When rhombohedral RbAgF6 (R-3) is calculated with HSE06 hybrid DFT, the enthalpy of formation is -1.3 eV/atom.